Calculated properties

## Ir3Ni (R-3m)
DFT (r2SCAN) results
interband imaginary permittivity ε″ at 0.5 eV: 171
interband imaginary permittivity ε″ at 0.75 eV: 112
interband imaginary permittivity ε″ at 1 eV: 68
interband imaginary permittivity ε″ at 1.25 eV: 49
interband imaginary permittivity ε″ at 1.5 eV: 39
interband imaginary permittivity ε″ at 2 eV: 29

## Al2Nb2Ti (P4/mbm)
DFT (r2SCAN) results
interband imaginary permittivity ε″ at 3 eV: 15
interband imaginary permittivity ε″ at 5 eV: 9.6

## Ba2Ga4SnGe3 (P-4m2)
DFT (r2SCAN) results
interband imaginary permittivity ε″ at 3 eV: 20
interband imaginary permittivity ε″ at 5 eV: 6.1

## Cu3La4Sb8 (I-42m)
r2SCAN+rVV10 results
interband imaginary permittivity ε″ at 3 eV: 15
interband imaginary permittivity ε″ at 5 eV: 8.4

## Ni3ZrSi2 (P6/mmm)
DFT (r2SCAN) results
interband imaginary permittivity ε″ at 0.5 eV: 34
interband imaginary permittivity ε″ at 0.75 eV: 31
interband imaginary permittivity ε″ at 1 eV: 26
interband imaginary permittivity ε″ at 1.25 eV: 24
interband imaginary permittivity ε″ at 1.5 eV: 19
interband imaginary permittivity ε″ at 2 eV: 14

## Zn2Ir4TiMg (P4/mmm)
DFT (r2SCAN) results
interband imaginary permittivity ε″ at 0.5 eV: 43
interband imaginary permittivity ε″ at 0.75 eV: 24
interband imaginary permittivity ε″ at 1 eV: 17
interband imaginary permittivity ε″ at 1.25 eV: 17
interband imaginary permittivity ε″ at 1.5 eV: 20
interband imaginary permittivity ε″ at 2 eV: 19

## Sn3InNi (C2/m)
DFT (r2SCAN) results
interband imaginary permittivity ε″ at 3 eV: 16
interband imaginary permittivity ε″ at 5 eV: 4.4

## Mg2PdPt3Si4 (P-4m2)
DFT (r2SCAN) results
interband imaginary permittivity ε″ at 0.5 eV: 100
interband imaginary permittivity ε″ at 0.75 eV: 44
interband imaginary permittivity ε″ at 1 eV: 32
interband imaginary permittivity ε″ at 1.25 eV: 23
interband imaginary permittivity ε″ at 1.5 eV: 17
interband imaginary permittivity ε″ at 2 eV: 15

## Ni4Hf3Sc (Pm)
DFT (r2SCAN) results
interband imaginary permittivity ε″ at 0.5 eV: 78
interband imaginary permittivity ε″ at 0.75 eV: 53
interband imaginary permittivity ε″ at 1 eV: 36
interband imaginary permittivity ε″ at 1.25 eV: 29
interband imaginary permittivity ε″ at 1.5 eV: 23
interband imaginary permittivity ε″ at 2 eV: 22

## ZnCu3Y2 (Fmmm)
DFT (r2SCAN) results
interband imaginary permittivity ε″ at 3 eV: 6.7
interband imaginary permittivity ε″ at 5 eV: 4.7

## Sc4PdCu2Zn (R-3m)
DFT (r2SCAN) results
interband imaginary permittivity ε″ at 3 eV: 7.9
interband imaginary permittivity ε″ at 5 eV: 9.7

## Nb4C2AsS (P-6m2)
DFT (r2SCAN) results
interband imaginary permittivity ε″ at 3 eV: 13
interband imaginary permittivity ε″ at 5 eV: 11